Simulation summary

PBEsol ΔSCF on r²SCAN+rVV10 geometries run on H-terminated Si0.5Ge0.5(100)-(2×1) (one H per dimer atom), surface Ge atom (bonded to H and 2 Ge, and to Ga of the adsorbate; 0.2 Å above the adsorbate-free surface's top heavy atom) beside reacted GaMe3 (split into C2H6Ga (on Ge) and CH3 (on Si)), coverage 0.82 per nm² (remark: its lab check passed, but had no case like this; one random arrangement of the alloy; a 3p hole stands in for the 3d one; other products may be lower) finished: core-level Ge 3d5/2 binding energy (from the vacuum level of the adsorbate-free surface, calibrated to one measured line) = 33.69 eV, core-level Ge 3d5/2 binding-energy shift (relative to the substrate's own line) = 0.00 eV
PBEsol ΔSCF on r²SCAN+rVV10 geometries run on bare (100)-oriented germanium surface with asymmetric dimers in a primitive (2×2) pattern, surface Ge atom (bonded to 3 Ge, and to Hf of the adsorbate; 0.2 Å below the adsorbate-free surface's top heavy atom; one of 2 alike) beside the adsorbed product of the step Hf(NEtMe)4 → Hf(NEtMe)3* + NEtMe*, coverage 0.78 per nm² (remark: its lab check passed, but had no case like this; a 3p hole stands in for the 3d one; the product may have lower forms) finished: core-level Ge 3d5/2 binding energy (from the vacuum level of the adsorbate-free surface, calibrated to one measured line) = 33.43 eV, core-level Ge 3d5/2 binding-energy shift (relative to the substrate's own line) = -0.39 eV